Computed values

With r2SCAN, we obtain for the (112̄0) rhombohedral In₂Ga₂PAs₃ surface (space group R3m, no. 160) (6.1 Å slab) an ionization potential of 5.22 eV.

With HSE06, we obtain for the (112̄0) rhombohedral CdBe₄S₃Se₂ surface (space group R3m, no. 160) (7.2 Å slab) an ionization potential of 6.65 eV.

With PBEsol, we obtain for the (010) monoclinic CuGaSSe surface (space group Cc, no. 9) (11.5 Å slab) an ionization potential of 5.26 eV.

With PBE+D3(BJ), we obtain for a 2D form of trigonal platinum disulfide (PtS₂) (space group P3̄m1, no. 164) (number of layers: 4) an ionization potential of 5.30 eV.

Calculations on the (110) surface of Ba3ZnP2S (space group P4/mmm) (6.6 Å film) with PBEsol yield an ionization potential of 2.82 eV.

Calculations on the (100) tetragonal Ge₅Si surface (space group I4̄m2, no. 119) (hydrogen-terminated film, 6.1 Å thick) with LDA yield an ionization potential of 4.71 eV.

Calculations on the (010) wolframite-type magnesium tungstate surface (space group P2/c, no. 13) (17.3 Å slab) with PBEsol yield an ionization potential of 6.95 eV.

With HSE06@PBE, we obtain for the (110) zinc-blende boron phosphide surface (11.3 Å slab) an ionization potential of 5.99 eV.

With PBE, we obtain for the (112̄0) rhombohedral ordered Ga₀.₈Al₀.₂Sb surface (space group R3m, no. 160) (8.8 Å slab) an ionization potential of 4.59 eV.

Calculations on the (101̄0) wurtzite indium phosphide surface (space group P6₃mc, no. 186) (3.6 Å slab) with revPBE+D3(BJ) yield an ionization potential of 5.18 eV. Experimentally, InP (F-43m) has an ionisation energy of 5.75 eV.

Calculations on the (100) tetragonal hafnia surface (10.8 Å slab) with rev-vdW-DF2 yield an ionization potential of 6.09 eV.

With PBEsol+D3, we obtain for a 2D form of romarchite (tin monoxide) (number of layers: 4) an ionization potential of 4.13 eV. As measured, SnO (P4/nmm) has an ionisation energy of 4.65 eV (film, p-type, measured in air, photoelectron spectroscopy in air).

Calculations on the (112̄0) rhombohedral ordered Cd₀.₅Zn₀.₅Se surface (space group R3m, no. 160) (10.3 Å slab) with r2SCAN yield an ionization potential of 5.94 eV.

With PBEsol, we obtain for a (10-10) film of GaN (about 14 Å thick, with B for the outermost Ga) an ionization potential of 5.92 eV.

Calculations on the (112̄0) surface plane of rhombohedral gold indium selenide (AuInSe₂) (space group R3m, no. 160) (6.5 Å slab) with PBE yield an ionization potential of 4.75 eV.

Calculations on the (100) surface plane of monoclinic yttrium tantalate (YTaO₄) (space group P2₁, no. 4) (5.1 Å slab) with PBEsol yield an ionization potential of 6.77 eV.